r2SCAN predicts that LuNiGa2 (Cmcm) has a spin polarization of the current (negative for minority spin) of 0.00 %, a lowest plasma frequency ω$_{p}$ along any direction of 3.45 eV, a largest plasma energy ħω_p along any direction of 5.06 eV, a resistivity scaling figure of merit ρ$_{0}$ × λ of 16.5 10⁻¹⁶ Ω m², a best-axis resistivity scaling figure of merit ρ$_{0}$ × λ of 11.6 10⁻¹⁶ Ω m² and a highest ρλ among the transport axes of 22.0 10⁻¹⁶ Ω m².

r2SCAN gives MnIr2Al4 (R-3m) a mean atomic volume of 14.9 A^3/atom.